{"compound": "trigonal Ce2N2Se", "space_group": "P-3m1", "system": "biaxial ε∥ = -2%, (0001) plane", "method": "PBEsol", "volume per atom [Å3/atom]": 17.6}
{"compound": "cubic CoInRuSc", "space_group": "F-43m", "method": "HSE06", "formation energy per atom [eV/atom]": -0.25}
{"compound": "SnSi4Ge2C", "space_group": "Cm", "system": "-4.5% biaxial strain in the (001) plane", "method": "HISS", "avg. in-plane stress (+ = tension) [GPa]": -6.840}
{"compound": "rhombohedral F6HfHg", "space_group": "R-3", "method": "HSE06", "conduction-band effective mass [mₑ]": 0.70}
{"compound": "tetragonal B2GeMgN4", "space_group": "I-42m", "system": "uniaxially strained by -2.4% along [100]", "method": "evGW0@r²SCAN", "calculated smallest direct gap [eV]": 4.689}
{"compound": "rhombohedral Al4As7In3", "space_group": "R3m", "method": "PBEsol", "lowest optical phonon frequency at Γ (imaginary shown as negative) [cm^-1]": 29.24}
{"compound": "trigonal Cd4STe5Zn2", "space_group": "P3m1", "method": "Stillinger-Weber (force field)", "bulk modulus K [GPa]": 49}
{"compound": "tetragonal ordered ZrCuGe0.5Si0.5P", "space_group": "P-4m2", "method": "r2SCAN", "crystal density [g/cm3]": 6.346, "average nearest-neighbour interatomic distance [angstrom]": 2.523, "a-axis length [angstrom]": 3.606, "c-axis lattice parameter [angstrom]": 9.504, "average distance from the P site to its 8 nearest neighbors [angstrom]": 2.566}